Calculated properties

r2SCAN run on FeCo₂RhN (iron cobalt rhodium nitride) (P4/mmm) finished: iron 3d occupation number per atom = 6.5, band center ε_3d − EF of occupied Fe states = -3.45 eV, cobalt 3d occupation number per atom = 7.6, band center ε_3d − EF of occupied Co states = -2.58 eV, rhodium 4d occupation number per atom = 8.4, band center ε_4d − EF of occupied Rh states = -2.47 eV
r2SCAN+rVV10 shifted to the HSE06 gap run on C₄H₃CuI₂N₂ (P2₁2₁2₁) finished: computed absorption edge offset above Eg = 0.39 eV, direct-transition absorption onset at α = 10 × 10⁴ cm⁻¹ = 3.43 eV, α at 589 nm (direct transitions only) = 0.00 per μm, photovoltaic efficiency limit of a 0.5 μm film from direct optical transitions = 10.2 %
r2SCAN run on MgAu6Ge2 (C2/m) finished: electric field gradient (EFG) Vzz at magnesium nuclei = 1.84 ×10²¹ V/m², Mg-site field-gradient asymmetry parameter = 0.13, Mg quadrupolar coupling constant CQ (absolute value) = 8.84 MHz, highest NQR transition frequency for Mg = 2.64 MHz, electric field gradient (EFG) Vzz at germanium nuclei = -5.67 ×10²¹ V/m², Ge-site field-gradient asymmetry parameter = 0.11
r2SCAN+SOC run on TlIrS₂O₈ (P3̄) finished: VB spin splitting = 0.00 meV, valence-band spin-splitting constant = 0.00 eV Å, conduction-band spin splitting Δc = 0.00 meV, spin-splitting parameter α of the conduction band = 0.00 eV Å
r2SCAN shifted to the HSE06 gap+SOC run on NaAuI₂ (sodium gold iodide) (R3̄m) finished: n(E ⊥ c) at 589 nm = 1.82, refractive index n in the crystallographic c direction at λ = 589 nm = 2.26
r2SCAN run on MgNa₂TeS₄ (Imma) finished: electron m* (∥ a) = 0.16 m₀, electron m* (∥ c) = 0.53 m₀, b-axis electron effective mass = 0.63 m₀
r2SCAN+rVV10 run on C₂₀H₄₄N₄NiO₄P₂S₄ (P1̄) finished: average Bader volume of N = 13.4 Å^3, average Bader volume of H = 7.0 Å^3, average Bader volume of Ni = 13.8 Å^3, average Bader volume of C = 8.7 Å^3, average Bader volume of P = 4.6 Å^3, average Bader volume of O = 13.9 Å^3
r2SCAN+rVV10 run on SrPuBr₆ (strontium plutonium bromide) (R3̄) finished: electron band mass = 15.00 m₀
r2SCAN run on Ru₂CeCP (Cmcm) finished: largest sphere-integrated spin magnetic moment = 0.66 μB
r2SCAN run on Zr-Ir-Sn compound Zr₆IrSn (Pm3̄) finished: interband ε2 at 3 eV = 11, interband ε2 at 5 eV = 8.6
r2SCAN run on Na₅SiP₃ (P2₁/c) finished: mean Bader charge on sodium atoms = 0.81 e, mean Bader charge on silicon atoms = 1.82 e, mean Bader charge on phosphorus atoms = -1.96 e
r2SCAN+rVV10 run on C₁₄H₁₃N₃O₃S (P2₁) finished: energy offset between the first and second valence bands = 0.03 eV
r2SCAN run on Ba3Au2Sn7 (Cmmm) finished: DOS(EF) = 0.42 per eV per atom
r2SCAN run on EuB₂H₈ (Fdd2) finished: electron m* (∥ c) = 0.44 m₀, electron m* (∥ a) = 0.56 m₀, b-axis electron effective mass = 1.1 m₀
r2SCAN run on Ta-V compound Ta₄V₉ (R3̄m) finished: Drude plasma frequency = 2.54 eV, root mean square (RMS) electron velocity on the Fermi surface = 1.94 ×10⁵ m/s, ρλ = 17.3 ×10⁻¹⁶ Ω m², lowest Drude plasma frequency = 2.04 eV, Drude plasma energy (maximum over directions) = 2.75 eV, figure of merit ρλ along the optimal transport axis = 15.5 ×10⁻¹⁶ Ω m²
r2SCAN+rVV10 run on Sr₂Sb₂Te (I4/mmm) finished: volume-normalised absorption cross-section of a small spherical particle in water over 400–700 nm = 30 μm²/μm³, volume-normalised absorption cross-section of a small spherical particle in water over 700–1350 nm = 2.3 μm²/μm³